Computed values

Within B3LYP-D4/C-PCM, the second transition state in the aqueous cleavage of the Si-N bond of Si(NH2)F2-N(SiH3)2 (a cluster model of silicon nitride) by HO2⁻ (keeping its O-O bond) (3 further explicit waters, etchant at 1 mol/L, associative path; at this point: 2 H transfers) is found to have a Si-N bond distance (bond to the leaving group) of 1.740 Å and an imaginary-mode frequency ν_i (magnitude) of 716 cm⁻¹. Within B3LYP-D4/C-PCM, the second saddle point on the pathway for aqueous-phase Si–N cleavage by H3PO4 in a Si(NHSiH3)2(NH2)–NH2 cluster representing silicon nitride (3 further explicit waters, etchant at 1 mol/L, associative path; at this point: 2 H transfers) is found to have a Si-N bond distance (bond to the leaving group) of 1.787 Å and an imaginary-mode frequency ν_i (magnitude) of 731 cm⁻¹. the second transition state in the aqueous cleavage of the Si-N bond of Si(OSiH3)3-NHSiH3 (a cluster model of silicon oxynitride) by HF with HCl (3 further explicit waters, etchant at 1 mol/L, its parts already together, associative path; at this point: Si-N breaks) was studied in B3LYP-D4/C-PCM, where its Si-N bond distance (bond to the leaving group) equals 2.502 Å and its imaginary-mode frequency ν_i (magnitude) equals 151 cm⁻¹. the first transition state in the aqueous cleavage of the Si-N bond of SiF2-NH in the ring SiF2NH(SiH2NH)3 (a cluster model of silicon nitride) by F⁻ (3 further explicit waters, etchant at 1 mol/L, associative path; at this point: Si-O forms and H transfer) was studied in B3LYP-D4/C-PCM, where its Si-N bond distance (bond to the leaving group) equals 1.706 Å, its imaginary-mode frequency ν_i (magnitude) equals 128 cm⁻¹, its forming Si–O bond distance equals 2.338 Å and its angle θ between the incipient bond and the bond to the leaving group (LG) equals 82 degrees. Within B3LYP-D4/C-PCM, the first intermediate in the aqueous acid hydrolysis of the Si-N bond of Si(OH)3-NHSiH3 (a cluster model of silicon nitride) with H3O⁺ (4 further explicit waters, etchant at 1 mol/L, associative path; at this point: adduct) is found to have a Si-N bond distance (bond to the leaving group) of 1.953 Å. the second intermediate species in Si–N bond rupture via HF attack on SiF3-N(SiH3)2 (a molecular model of silicon nitride) in water (6 further explicit waters, etchant at 1 mol/L, associative path; at this point: adduct) was studied in B3LYP-D4/C-PCM, where its Si-N bond distance (bond to the leaving group) equals 1.811 Å, its new Si–O bond length equals 1.907 Å and its angle θ between the newly formed bond and the bond to the leaving group (LG) equals 89 degrees.